Bi2WO6 [C2/m] by HSE06 => calculated band gap 3.15 eV
PbSnO3 [R-3] by HSE06+D3 => highest vibration at Γ, without the longitudinal shift, in HSE06 589 cm⁻¹, share of the strongest infrared line in the strength of all, in HSE06 44 %, strength of the strongest infrared line in HSE06 1744 km/mol per formula unit, strength per volume of all the infrared lines in HSE06 45.84 km/mol per Å³, frequency of the strongest infrared line in HSE06 437 cm⁻¹
tetragonal GeLa5Te4 [I4/m, tetragonal] by the Boltzmann equation for a metal (on r2SCAN's electron-phonon coupling, with PBEsol's spin-orbit correction) => mean free path of electrons at 300 K in r2SCAN, with any correction for spin-orbit coupling 7.2 nm, phonon-limited resistivity at 300 K 29.03 μΩ cm, resistivity at 300 K of a square wire 8 nm wide in r2SCAN, with any correction for spin-orbit coupling 42.0 μΩ cm, Drude lifetime of the electrons at 300 K in r2SCAN, with any correction for spin-orbit coupling 11.5 fs, ratio of the highest to the lowest resistivity by direction in r2SCAN, with any correction for spin-orbit coupling 1.16, phonon-limited resistivity at 300 K along the best direction in r2SCAN, with any correction for spin-orbit coupling 26.31 μΩ cm
orthorhombic B6Er2Ni3 [Cmmm, orthorhombic] by r2SCAN => density 8.47 g/cm³, energy above competing phases -13 meV/atom, states at Fermi level 0.33 per eV per atom